| Formula | System | Method | Remark | Unrelaxed charge transition level from E_VBM, -1 → 0 in the -1 geometry [eV] | Vertical (Franck–Condon) -1 → 0 transition level below the CBM [eV] |
|---|---|---|---|---|---|
| amorphous Si2N2O | Ag_Si center, mean of the individual site values | HSE06 | this method missed its lab check in oxides; a learned potential made the glass | 0.84 | 3.97 |
| amorphous Si3N4 | Co on Si's site, mean over sites | HSE06 | this method missed its lab check in oxides; a learned potential made the glass; only 1 of 6 sites gave a value | 0.13 | 4.06 |